DFT results

Formula & Symmetry & Functional & Remark & Magnetic moment [μB/atom] \\
\hline
Cu2BeSiSe4 & No. 121 & DFT-r2SCAN & - & 0.00 \\
RhZnGe & Pnma & DFT-r2SCAN & - & 0.00 \\
NaHS & No. 11 & r²SCAN+rVV10 & - & 0.00 \\
2H-WS2 & P63/mmc & r²SCAN+D4 & - & 0.00 \\
RbAlMo2O8 & No. 148 & DFT-r2SCAN & - & 0.00 \\
BaAu & No. 194 & DFT-PBE & - & 0.00 \\
K2CdSiO4 & No. 4 & DFT-r2SCAN & - & 0.00 \\
TiGeSi & No. 63 & DFT-r2SCAN & - & 0.00 \\
rock salt ThAs & - & DFT-r2SCAN & - & 0.00 \\
Ni6BC & No. 31 & DFT-r2SCAN & - & 0.00 \\
Ca3SnSe4 & No. 214 & DFT-r2SCAN & - & 0.00 \\
PdPb3 & Cmce & r²SCAN+rVV10 & - & 0.00 \\
TmZrSb & I4/mmm & DFT-r2SCAN & 4f moments left out; the magnetic order is undecided & 0.05 \\
Ra2BaTiO5 & No. 140 & DFT-r2SCAN & - & 0.00 \\
HfCu2 & I4/mmm & DFT-r2SCAN & - & 0.00 \\
Cu5Ga & No. 12 & DFT-r2SCAN & - & 0.00 \\
rhombohedral NaN3 & - & r²SCAN+rVV10 & - & 0.00 \\
Ba2Sc2Cu13 & P-3m1 & DFT-r2SCAN & - & 0.00 \\
Cs2In3Br9 & P-3m1 & r²SCAN+rVV10 & - & 0.00 \\
ArTl2BaO2 & No. 166 & rev-vdW-DF2 & - & 0.00 \\
LaNi2Si2 & No. 139 & r²SCAN+rVV10 & - & 0.00 \\
Sc2ZrNi2 & No. 148 & DFT-r2SCAN & - & 0.00 \\
Mn3Ni4Sb3 & No. 119 & DFT-r2SCAN & - & 1.25 \\
SrCuSi & No. 194 & DFT-PBEsol & - & 0.00 \\
LiI·H2O & No. 74 & DFT-r2SCAN & - & 0.00 \\
CaLu2O4 & Fd-3m & DFT-PBEsol & - & 0.00 \\
Cs3Ta6Sn2Sb8 & No. 166 & r²SCAN+rVV10 & - & 0.00 \\
NaAs4O6I & No. 191 & optB86b-vdW & - & 0.00 \\
YAl3C3 & No. 162 & DFT-r2SCAN & - & 0.00 \\
CaCoSi & No. 129 & DFT-r2SCAN & - & 0.00 \\
half-Heusler YPtBi & - & r²SCAN+rVV10 & - & 0.00 \\
β-NbON & - & DFT-r2SCAN & - & 0.00 \\